Computed values

LaNi4Al2 in I4/mmm by DFT (PBEsol) -> heat of formation -0.48 eV atom⁻¹
cubic CaVO3 in Pm-3m by hybrid DFT (HSE06) -> heat of formation -2.78 eV atom⁻¹
RuCo3Ag in R3m by BEEF-vdW -> heat of formation 0.29 eV atom⁻¹
Pb2GeO4 in I4/mmm by DFT-LDA (remark: doubtful: it includes the strain energy of another functional's geometry) -> heat of formation -1.63 eV atom⁻¹
NaBiCl6 in R-3m by PET-OMat-S (machine-learned potential) -> heat of formation -0.94 eV atom⁻¹
V2Cr2C3 in C2/m by DFT (PBEsol) -> heat of formation -0.37 eV atom⁻¹
SrBaHf2O6 in P4/mmm by MS2 -> heat of formation -3.56 eV atom⁻¹
La5Ag4Zn in P4/mmm by DFT (r2SCAN) -> heat of formation -0.29 eV atom⁻¹